Computed values

PbTiO3 (P4mm), +2.25% biaxial strain in the (001) plane
functional: PBE
remark: doubtful: it relaxed to a cell whose proportions differ from the given one's by over 8%
energy difference ΔE with respect to the unstrained lattice: 6.604 meV per atom
mean in-plane stress (negative in compression): 3.188 GPa

rock-salt PbSe (Fm-3m), +0.75% biaxial strain in the (001) plane
functional: GFN1-xTB (tight binding)
energy difference ΔE with respect to the unstrained lattice: 2.586 meV per atom
mean in-plane stress (negative in compression): 2.088 GPa

hexagonal close-packed Li, +3% uniaxial strain along [0001], other dimensions held
functional: r²SCAN
remark: doubtful: the k-mesh, or the interpolation on it, may be too coarse
energy difference ΔE with respect to the unstrained lattice: 1.650 meV per atom
uniaxial tensile stress (negative in compression): 0.973 GPa

ZB GaAs, -1.5% uniaxial strain along [110]
functional: PET-OMat-S (machine-learned potential)
energy difference ΔE with respect to the unstrained lattice: 1.759 meV per atom
uniaxial tensile stress (negative in compression): -1.571 GPa